Compound; Space group; System; observed; Method; Remark; Result
Y₂GeWO₈; I4̄m2; -; -; HSE; -; calculated lowest direct bandgap 4.29 eV
Pt₃Ni₂Mn; Pmmm; -; -; r²SCAN; -; formation energy from the elements -0.32 eV atom⁻¹
Cu₂Pb₆S₇; R3̄; -; -; r²SCAN; -; formation energy from the elements -0.55 eV atom⁻¹
Cd₃HgTe₄; I4̄2m; -; Cd0.75Hg0.25Te (alloy, F-43m): optical gap = 1.15 eV (film, electrodeposited as x = 0.72, annealed at 300 C with Hg loss, optical absorption), optical gap = 1.03 eV (film, electrodeposited, annealed at 300 C, optical absorption); HSE; -; "calculated lowest direct bandgap 1.14 eV; calculated band gap with SOC 0.84 eV"
Nb₆Y₃C₄Te₃; P4/mmm; nonmagnetic calculation; -; r2SCAN+rVV10; -; V/N 18.8 Å³/atom
Cu₆AgO₈; Pmn2₁; -; -; r²SCAN; -; "mass per unit volume 5.81 g/cm³; formation energy with respect to competing phases 47 meV/atom; cohesive energy Ec 3.87 eV atom⁻¹; DOS at the Fermi level 0.20 per eV per atom"
Cu3Ga2W2O12; Pn-3; (111) surface; -; r2SCAN+U; -; surface energy 1.37 J/m2
In₂Ni₃Sb; P6/mmm; -; -; r²SCAN; -; "mass per unit volume 8.57 g/cm³; formation energy with respect to competing phases 74 meV/atom; cohesive energy Ec 3.72 eV atom⁻¹; DOS at the Fermi level 0.53 per eV per atom"
K₈Zn₄Ge₄O₁₇; P2₁; -; -; HSE; -; "calculated lowest direct bandgap 4.37 eV; calculated band gap with SOC 4.37 eV"
Si₄₀C₃₉; I4̄; -; -; r²SCAN; -; formation energy from the elements -0.24 eV atom⁻¹
CuB₂₄N₂₄; P3̄1m; -; -; r2SCAN+D4; the magnetic order is undecided; magnetic moment 0.02 μB/atom
Ti16Ge5N12; P-6m2; -; -; r²SCAN; -; formation energy from the elements -1.56 eV atom⁻¹
Tm2Ni12As7; P-6; -; -; r²SCAN; -; "mass per unit volume 9.26 g/cm³; formation energy with respect to competing phases -5 meV/atom; DOS at the Fermi level 0.52 per eV per atom"
AcCsSiO₄; Pnma; -; -; r²SCAN; -; magnetic moment 0.00 μB/atom
NdCuTe2; P21/c; -; -; r2SCAN+rVV10; -; formation energy from the elements -1.10 eV atom⁻¹
Nd2Ni2In; Immm; -; -; r²SCAN; -; formation energy from the elements -0.42 eV atom⁻¹
W₅Na₄S₂₀; P1; -; -; r2SCAN+rVV10; -; V/N 23.3 Å³/atom
Fe₂BaSe₃; Pm; -; -; r2SCAN+rVV10; -; "mass per unit volume 5.45 g/cm³; formation energy with respect to competing phases -28 meV/atom; cohesive energy Ec 4.45 eV atom⁻¹"
SnPbSeS; Cm; -; -; vdW-DF3-opt2; -; V/N 26.8 Å³/atom
GeRu₃Te₂; P6₃/mmc; -; -; r²SCAN; the magnetic order is undecided; magnetic moment 0.00 μB/atom
Hf₂MgLi₂N₄; Pm; neutral N vacancy; -; r²SCAN; -; change in total supercell magnetisation on introducing a vacancy 1 μ_B
Zr₂HfSc₆; Amm2; -; -; GGA-PBEsol; -; magnetic moment 0.00 μB/atom
Al₂CS; I4̄2d; -; -; r2SCAN+rVV10; -; "mass per unit volume 2.69 g/cm³; cohesive energy Ec 5.29 eV atom⁻¹"
SrBON; P2₁/c; -; -; HSE; -; calculated band gap Eg 4.77 eV
LiNiPO4; Cmcm; -; -; r2SCAN+U+rVV10; -; "mass per unit volume 4.03 g/cm³; formation energy with respect to competing phases -19 meV/atom"
NaCa3Dy2Ru6AlSi5; P4mm; -; -; r²SCAN; -; V/N 20.4 Å³/atom
TlAsS₃ (301); Immm; -; -; r2SCAN+rVV10; -; surface energy 0.26 J/m2
CaIn2O4; P4122; -; -; r²SCAN; -; formation energy from the elements -2.21 eV atom⁻¹
zinc monoxide; Pm3̄n; -; ZnO (wurtzite, P63mc): band gap = 3.2 eV; HSE; -; calculated band gap Eg 2.68 eV
Hf₇Ca₂O₁₆; R3̄; -; -; r²SCAN; -; "r2SCAN full-QHA average linear CTE at 300 K 7.6 ×10⁻⁶ K⁻¹; r²SCAN fraction of the positive part of CTE(300 K) compensated by modes with γi < 0 0.00 %"
Ac2B15; R-3m; -; -; r²SCAN; -; "mass per unit volume 5.54 g/cm³; formation energy with respect to competing phases -8 meV/atom; cohesive energy Ec 6.38 eV atom⁻¹; DOS at the Fermi level 0.07 per eV per atom"
calcium yttrium aluminate; Pnma; -; -; r²SCAN; -; "mass per unit volume 3.82 g/cm³; formation energy with respect to competing phases -2 meV/atom; cohesive energy Ec 6.54 eV atom⁻¹"